NiYSi (P4/nmm)
functional: OFR2
calculated electronic band gap: 0.0 eV

Cd2GeSiN4 (I-4)
functional: r2SCAN
V/N: 12 A^3/atom

GaAlIn2S4 (C2)
functional: WC
remark: doubtful: it includes the strain energy of another functional's geometry
E_f: -0.7 eV/atom

SnTi2Se6 (P-3m1)
functional: HSE06+D3(BJ)
min. optical phonon freq. at Γ (imag. as negative): 25.83 cm⁻¹

GaInNa2Se4 (I-4)
functional: PET-OMAD-S (machine-learned potential)
K_0: 26 GPa

Hf6Al3CN2 (C2/m)
functional: HISS
remark: doubtful
formation energy referenced to the R-3m phases of Hf2AlN and Hf2AlC: -26.13 meV per atom

BaSr4N2Se2 (C2/m)
functional: PBEsol0
min. optical phonon freq. at Γ (imag. as negative): 34.72 cm⁻¹

Na2TeI6 (P-31m)
functional: optB88-vdW
remark: doubtful
electron effective mass m*: 0.59 m_0

CuAuMg2 (Fm-3m)
functional: r²SCAN-L
density of electronic states g(E) within roughly 0.2 eV on either side of the Fermi level: 0.284 states/eV per atom
⟨v_F⟩: 11.94 10⁵ m/s

Au2SrBa4S7O (Cm), +3% biaxial strain in the (100) plane, other dimensions held
functional: mBEEF
calculated electronic band gap: 0.8 eV

Ag2Hf2ScY (P-1)
functional: PET-MAD-S 1.6 (machine-learned potential)
V/N: 22 A^3/atom

Ca5Se4Te (I4/m), -2% biaxial strain in the (001) plane
functional: PBEsol
remark: without LO-TO splitting
highest Γ-point phonon frequency: 232 cm⁻¹

CdZnHfSc (P4mm)
functional: PBEsol
remark: without LO-TO splitting
highest Γ-point phonon frequency: 202 cm⁻¹

HfPtZn2 (Fm-3m)
functional: r2SCAN
density of electronic states g(E) within roughly 0.2 eV on either side of the Fermi level: 0.323 states/eV per atom
⟨v_F⟩: 4.586 10⁵ m/s
orientationally averaged unscreened plasma frequency: 3.747 eV
(ρλ)_avg over directions: 19.55 10⁻¹⁶ Ω m²

In2KCsO2 (Cm), +3.6% shear strain between [001] and [010]
functional: GLLB-SC
calculated minimum vertical band gap: 2.540 eV

RbMgBiBr6 (P312)
functional: PET-OMat-S (machine-learned potential)
elastic stiffness constant C44: 4.35 GPa
ν_VRH: 0.319
speed of sound (longitudinal, polycrystalline): 2.173 km/s
transverse wave speed c_T in a polycrystalline solid: 1.121 km/s
θ_D^el: 109.8 K